First-principles data

According to LAK on r2SCAN geometries, an O atom (of a hydroxyl; neighbours Ga at 1.96 Å (which has 5 O), In at 2.40 Å (6 O), In at 2.53 Å (4 O), In at 2.57 Å (6 O); H at 1.026 Å; 1.03 Å from the defect) at interstitial H (charge -1; as a hydroxyl; nearest metals In at 2.3 Å, Ga at 2.5 Å, In at 2.5 Å, Ga at 2.8 Å and Zn at 3.0 Å) in amorphous InGaZnO4 (cooled at 3 K/ps) (remark: such values missed their lab check; a learned potential made the glass; metals trap two of the electrons, and in HSE06 such forms are almost never as stable as charge +1) has a ¹⁷O NMR quadrupolar coupling parameter C_Q of -3.94 MHz and an electric field gradient asymmetry parameter of 0.47.